DFT results

Mn4SnTi5 [P4/mmm] / r²SCAN / states at the Fermi level per eV per atom of its element (Ti 3d) 0.92 / states at the Fermi level per eV per atom of its element (Mn 3d) 0.79 / states at the Fermi level per eV per atom of its element (Sn 5s) 0.031 / states at the Fermi level per eV per atom of its element (Sn 5p) 0.18
BBaGaIr2 [I4mm] / r²SCAN / states at the Fermi level per eV per atom of its element (Ba 5d) 0.19 / states at the Fermi level per eV per atom of its element (Ir 5d) 0.11 / states at the Fermi level per eV per atom of its element (Ga 4s) 0.003 / states at the Fermi level per eV per atom of its element (Ga 4p) 0.10 / states at the Fermi level per eV per atom of its element (B 2p) 0.11
NP3S4Y8 [R-3m] / r²SCAN / states at the Fermi level per eV per atom of its element (Y 4d) 0.45 / states at the Fermi level per eV per atom of its element (P 3p) 0.065 / states at the Fermi level per eV per atom of its element (N 2p) 0.049 / states at the Fermi level per eV per atom of its element (S 3p) 0.063
Cs3Sb3Sn [Cm] / r²SCAN+rVV10 / states at the Fermi level per eV per atom of its element (Sn 5s) 0.003 / states at the Fermi level per eV per atom of its element (Sn 5p) 0.010 / states at the Fermi level per eV per atom of its element (Sb 5s) 0.005 / states at the Fermi level per eV per atom of its element (Sb 5p) 0.034
ScTa2Ir9 [P4/mmm] / r²SCAN / states at the Fermi level per eV per atom of its element (Sc 3d) 0.19 / states at the Fermi level per eV per atom of its element (Ta 5d) 0.21 / states at the Fermi level per eV per atom of its element (Ir 5d) 0.52
As2Bi2GaNi7 [I4/mmm] / r²SCAN / states at the Fermi level per eV per atom of its element (Ni 3d) 0.35 / states at the Fermi level per eV per atom of its element (Ga 4s) 0.046 / states at the Fermi level per eV per atom of its element (Ga 4p) 0.091 / states at the Fermi level per eV per atom of its element (Bi 6s) 0.052 / states at the Fermi level per eV per atom of its element (Bi 6p) 0.39 / states at the Fermi level per eV per atom of its element (As 4s) 0.015
Au4Pt [I4/m] / r²SCAN / states at the Fermi level per eV per atom of its element (Pt 5d) 0.41 / states at the Fermi level per eV per atom of its element (Au 5d) 0.098
YZr3Ir2 [Pmc21] / r²SCAN / states at the Fermi level per eV per atom of its element (Y 4d) 0.73 / states at the Fermi level per eV per atom of its element (Zr 4d) 0.93 / states at the Fermi level per eV per atom of its element (Ir 5d) 0.24